Computed values

compound; space group; system; method; remark; γ_surf [J/m²]
InRh2Nb2Sb(110); No. 122; slab thickness = 8.7 Å; HSE06; doubtful: it includes the strain energy of another functional's geometry; 2.1
Al3IrHf3Si2(10-10); No. 189; slab thickness = 5.7 Å; r2SCAN; -; 1.6
RhTi7(100); No. 71; slab thickness = 7.7 Å; PET-OMAD-S (machine-learned potential); -; 2.0
Ti2VFe; P4/mmm; (110) surface, 8.3 Å film; PBEsol; -; 2.3
NbAlCN(11-20); No. 156; slab thickness = 9.7 Å; PET-MAD-S 1.6 (machine-learned potential); -; 1.8
AgNiS2; P63/mmc; (11-20) surface, 5.0 Å film; HSE06; doubtful: it includes the strain energy of another functional's geometry; 0.4
AuV2S4(100); No. 44; slab thickness = 4.7 Å; PET-OMAD-S (machine-learned potential); -; 1.1
Fe2BaH6(10-11); No. 191; slab thickness = 12.3 Å; r2SCAN; -; 0.6